{"formula": "Li(110) [Im-3m] on Nb3Sn(110) [Pm-3n]", "xc": "r2SCAN+rVV10", "work of separation W_sep [J/m^2]": 1.98, "minimum interfacial distance [Å]": 2.78, "contact potential difference (CPD) [eV]": -0.469}
{"formula": "K2SO4(001) [Pnma] on TaON(11-1) [P2_1/c]", "xc": "r2SCAN+rVV10", "work of separation W_sep [J/m^2]": 0.616, "minimum interfacial distance [Å]": 2.18, "interfacial dipole [eV]": -2.41}
{"formula": "Y6WO12(11-20) [R-3] on MoS2(0001) [P6_3/mmc]", "xc": "r2SCAN+rVV10", "work of separation W_sep [J/m^2]": 0.455, "minimum interfacial distance [Å]": 2.92, "interfacial dipole [eV]": -0.564}
{"formula": "IrO2(100) [P4_2/mnm] on CdZnTe2(112) [P-4m2] [zincblende (110)], coincidence cell 3", "xc": "r2SCAN+rVV10", "remark": "this method failed a lab check: work of separation", "work of separation W_sep [J/m^2]": 1.26}
{"formula": "P42/mnm MoO2(100) on P4/nmm PrOI(001)", "xc": "r2SCAN+rVV10", "remark": "this method failed a lab check: work of separation", "work of separation W_sep [J/m^2]": 0.176}
{"formula": "Ti3O(0001) [P-31c] on HfTe2(0001) [P-3m1]", "xc": "r2SCAN+rVV10", "work of separation W_sep [J/m^2]": 1.74, "minimum interfacial distance [Å]": 2.66, "contact potential difference (CPD) [eV]": -0.308}
{"formula": "R3m GeTe(11-20) on R3m MoS2(0001)", "xc": "r2SCAN+rVV10", "work of separation W_sep [J/m^2]": 0.301, "minimum interfacial distance [Å]": 3.41, "interfacial dipole [eV]": -0.342}
{"formula": "TmOI(001) [P4/nmm] on GaAs(110) [F-43m]", "xc": "r2SCAN+rVV10", "work of separation W_sep [J/m^2]": 0.226, "minimum interfacial distance [Å]": 3.93, "interfacial dipole [eV]": -0.177}